First-principles data

Formula & Functional & Remark & Log10 of the desorption rate constant in s⁻¹ (200 °C) & Log10 of the desorption rate constant in s⁻¹ (300 °C) & Log10 of the desorption rate constant in s⁻¹ (400 °C) \\
\hline
AlH(CH$_{3}$)I adsorbed on η2-CuAl(001) terminated by Al and Cu (axes b < c < a) & detailed balance with unit sticking on r2SCAN+rVV10//rev-vdW-DF2 & the same calculation in rev-vdW-DF2 missed its lab check on binding energies & -6.5 & -2.3 & 0.6 \\
Al(CH3)2Cl adsorbed on Al-terminated D023-ZrAl3(110) & detailed balance with unit sticking on optB88-vdW//rev-vdW-DF2 & the same calculation in rev-vdW-DF2 missed its lab check on binding energies; some starts fell apart, so it may be short-lived & 3.4 & 5.8 & 7.6 \\
Ir(100) with adsorbed N2H4 & detailed balance with unit sticking on optB88-vdW//rev-vdW-DF2 & the same calculation in rev-vdW-DF2 missed its lab check on binding energies & -2.0 & 1.4 & 3.7 \\